First-principles data

r²SCAN gives Zr2GaGe3 (Amm2) a germanium 4s occupation number per atom of 1.3, a band center ε_4s − EF of occupied Ge states of -8.70 eV, a germanium 4p occupation number per atom of 2.7 and a band center ε_4p − EF of occupied Ge states of -3.26 eV. r²SCAN predicts that cubic VWMoRu (No. 216) has a ruthenium 4d occupation number per atom of 7.2 and a band center ε_4d − EF of occupied Ru states of -3.69 eV. r²SCAN predicts that rhombohedral Nb3V3Pt2 (No. 155) has a niobium 4d occupation number per atom of 4.3, a band center ε_4d − EF of occupied Nb states of -2.50 eV, a vanadium 3d occupation number per atom of 3.9, a band center ε_3d − EF of occupied V states of -1.65 eV, a platinum 5d occupation number per atom of 8.7 and a band center ε_5d − EF of occupied Pt states of -4.58 eV. r2SCAN+U gives trigonal NdCrTeO6 (No. 163) a neodymium 5d occupation number per atom of 1.0, an occupied Nd 5d band centre relative to the VBM of -3.73 eV, a chromium 3d occupation number per atom of 4.1, an occupied Cr 3d band centre relative to the VBM of -1.90 eV, a tellurium 5s occupation number per atom of 0.7 and an occupied Te 5s band centre relative to the VBM of -9.85 eV. r²SCAN gives tetragonal Hf2WRu5B2 (No. 127) a hafnium 5d occupation number per atom of 2.8, a band center ε_5d − EF of occupied Hf states of -3.15 eV, a tungsten 5d occupation number per atom of 4.6, a band center ε_5d − EF of occupied W states of -3.79 eV, a ruthenium 4d occupation number per atom of 7.2 and a band center ε_4d − EF of occupied Ru states of -3.27 eV. r2SCAN+U predicts that orthorhombic RbPu2F7 (No. 65) has a fluorine 2p occupation number per atom of 5.5 and an occupied F 2p band centre relative to the VBM of -5.24 eV. r2SCAN+rVV10 gives C5H5N9O6 (P-1) a carbon 2p occupation number per atom of 2.4, an occupied C 2p band centre relative to the VBM of -4.61 eV, a hydrogen 1s occupation number per atom of 0.5, an occupied H 1s band centre relative to the VBM of -6.57 eV, an oxygen 2p occupation number per atom of 4.4 and an occupied O 2p band centre relative to the VBM of -2.93 eV. r2SCAN+rVV10 predicts that triclinic C18H16N2O4 (No. 2) has a carbon 2p occupation number per atom of 2.7, an occupied C 2p band centre relative to the VBM of -4.68 eV, a hydrogen 1s occupation number per atom of 0.7, an occupied H 1s band centre relative to the VBM of -5.65 eV, an oxygen 2p occupation number per atom of 4.7 and an occupied O 2p band centre relative to the VBM of -3.21 eV. r²SCAN gives hcp Y (P63/mmc) an yttrium 4d occupation number per atom of 2.0 and a band center ε_4d − EF of occupied Y states of -0.98 eV. r²SCAN gives Fe3GaSn2 (P6/mmm) a tin 5s occupation number per atom of 1.4, a band center ε_5s − EF of occupied Sn states of -8.23 eV, a tin 5p occupation number per atom of 2.9 and a band center ε_5p − EF of occupied Sn states of -3.93 eV. r²SCAN gives AcMo2O7F (P2/c) an oxygen 2p occupation number per atom of 4.7, an occupied O 2p band centre relative to the VBM of -1.88 eV, a fluorine 2p occupation number per atom of 5.5 and an occupied F 2p band centre relative to the VBM of -2.56 eV. r²SCAN gives tetragonal RhPdIn2 (No. 123) an indium 5p occupation number per atom of 2.0 and a band center ε_5p − EF of occupied In states of -4.12 eV. r2SCAN+U predicts that triclinic Mn2VO4 (No. 1) has a manganese 3d occupation number per atom of 5.1, an occupied Mn 3d band centre relative to the VBM of -3.50 eV, a vanadium 3d occupation number per atom of 3.0, an occupied V 3d band centre relative to the VBM of -3.68 eV, an oxygen 2p occupation number per atom of 5.1 and an occupied O 2p band centre relative to the VBM of -4.77 eV. r²SCAN gives Ca2Cu4Si3P (P4mm) a copper 3d occupation number per atom of 9.7, a band center ε_3d − EF of occupied Cu states of -3.62 eV, a silicon 3p occupation number per atom of 3.5, a band center ε_3p − EF of occupied Si states of -3.28 eV, a phosphorus 3p occupation number per atom of 4.3 and a band center ε_3p − EF of occupied P states of -4.17 eV. r2SCAN+U gives triclinic FeCr2Ti3(PO4)6 (No. 1) a phosphorus 3p occupation number per atom of 1.0, an occupied P 3p band centre relative to the VBM of -7.76 eV, an oxygen 2p occupation number per atom of 5.0 and an occupied O 2p band centre relative to the VBM of -5.55 eV. r2SCAN+rVV10 gives triclinic C35H24Cu2N2O14 (No. 2) a carbon 2p occupation number per atom of 2.6, an occupied C 2p band centre relative to the VBM of -5.54 eV, an oxygen 2p occupation number per atom of 4.6 and an occupied O 2p band centre relative to the VBM of -5.34 eV. r²SCAN predicts that rhombohedral Ir3Te2Se6 (No. 148) has an iridium 5d occupation number per atom of 7.8, a band center ε_5d − EF of occupied Ir states of -3.92 eV, a tellurium 5s occupation number per atom of 1.8, a band center ε_5s − EF of occupied Te states of -13.22 eV, a tellurium 5p occupation number per atom of 3.9 and a band center ε_5p − EF of occupied Te states of -5.36 eV. r²SCAN predicts that monoclinic K5NpO6 (No. 12) has a potassium 3p occupation number per atom of 6.0, an occupied K 3p band centre relative to the VBM of -12.16 eV, a neptunium 6d occupation number per atom of 1.8, an occupied Np 6d band centre relative to the VBM of -2.53 eV, a neptunium 5f occupation number per atom of 3.5 and an occupied Np 5f band centre relative to the VBM of -1.57 eV. r2SCAN+rVV10 gives Li4CuI5 (R3m) a copper 3d occupation number per atom of 9.9, an occupied Cu 3d band centre relative to the VBM of -1.19 eV, an iodine 5p occupation number per atom of 5.6 and an occupied I 5p band centre relative to the VBM of -2.96 eV. r²SCAN predicts that Sr3CrN4 (Pmn21) has a chromium 3d occupation number per atom of 4.2, an occupied Cr 3d band centre relative to the VBM of -3.21 eV, a nitrogen 2p occupation number per atom of 4.4 and an occupied N 2p band centre relative to the VBM of -1.94 eV. r²SCAN gives La4Pd3Zn (Pmm2) a lanthanum 5d occupation number per atom of 2.2, a band center ε_5d − EF of occupied La states of -1.89 eV, a lanthanum 4f occupation number per atom of 0.2, a band center ε_4f − EF of occupied La states of -1.92 eV, a palladium 4d occupation number per atom of 9.2 and a band center ε_4d − EF of occupied Pd states of -3.35 eV. r²SCAN predicts that orthorhombic TiTa6Sn (No. 38) has a tin 5p occupation number per atom of 3.0 and a band center ε_5p − EF of occupied Sn states of -3.56 eV. r²SCAN predicts that orthorhombic BaCuAs2 (No. 63) has a barium 5p occupation number per atom of 6.0, a band center ε_5p − EF of occupied Ba states of -13.44 eV, a copper 3d occupation number per atom of 9.7, a band center ε_3d − EF of occupied Cu states of -3.09 eV, an arsenic 4s occupation number per atom of 1.8 and a band center ε_4s − EF of occupied As states of -10.79 eV. r²SCAN predicts that tetragonal La2Co4GaGe3 (No. 115) has a germanium 4p occupation number per atom of 3.1 and a band center ε_4p − EF of occupied Ge states of -3.07 eV. r²SCAN gives monoclinic Rh7SnBi2Te2 (No. 12) a bismuth 6s occupation number per atom of 1.8, a band center ε_6s − EF of occupied Bi states of -11.14 eV, a bismuth 6p occupation number per atom of 3.0, a band center ε_6p − EF of occupied Bi states of -3.28 eV, a tellurium 5s occupation number per atom of 1.7 and a band center ε_5s − EF of occupied Te states of -12.35 eV. r²SCAN gives trigonal LaScZn2In2 (No. 156) a lanthanum 5d occupation number per atom of 2.5, a band center ε_5d − EF of occupied La states of -1.86 eV, a lanthanum 4f occupation number per atom of 0.1, a band center ε_4f − EF of occupied La states of -1.39 eV, a scandium 3d occupation number per atom of 1.8 and a band center ε_3d − EF of occupied Sc states of -1.69 eV. r²SCAN gives orthorhombic YIn2 (No. 74) an yttrium 4d occupation number per atom of 2.1, a band center ε_4d − EF of occupied Y states of -1.75 eV, an indium 5s occupation number per atom of 1.0, a band center ε_5s − EF of occupied In states of -6.10 eV, an indium 5p occupation number per atom of 2.2 and a band center ε_5p − EF of occupied In states of -2.87 eV. r²SCAN gives SrRhAl6 (P4/mmm) a rhodium 4d occupation number per atom of 8.6, a band center ε_4d − EF of occupied Rh states of -2.90 eV, an aluminum 3p occupation number per atom of 2.2 and a band center ε_3p − EF of occupied Al states of -2.97 eV. r²SCAN gives trigonal YScAg2Sn2 (No. 156) a tin 5s occupation number per atom of 1.4, a band center ε_5s − EF of occupied Sn states of -8.06 eV, a tin 5p occupation number per atom of 3.4 and a band center ε_5p − EF of occupied Sn states of -2.74 eV. r²SCAN gives tetragonal Gd3Rh2Ag (No. 123) a silver 4d occupation number per atom of 9.7 and a band center ε_4d − EF of occupied Ag states of -5.29 eV. r²SCAN gives K3YSb2O6 (P-3m1) a potassium 3p occupation number per atom of 6.0, an occupied K 3p band centre relative to the VBM of -12.40 eV, an yttrium 4d occupation number per atom of 1.2, an occupied Y 4d band centre relative to the VBM of -2.63 eV, an antimony 5s occupation number per atom of 1.3 and an occupied Sb 5s band centre relative to the VBM of -6.32 eV. r2SCAN+rVV10 gives monoclinic TaNbS4 (No. 6) a tantalum 5d occupation number per atom of 3.8, a niobium 4d occupation number per atom of 4.0, a sulfur 3p occupation number per atom of 4.4 and an occupied S 3p band centre relative to the VBM of -3.06 eV.